First-principles data

Task: estimate the derived from a calculation of effective masses (r2SCAN on HSE06+D3's structure, without spin-orbit coupling) result for monoclinic ZrSnS₄ [P2/m, monoclinic].
Answer: electron effective mass averaged in the layer plane from r2SCAN 0.32 m₀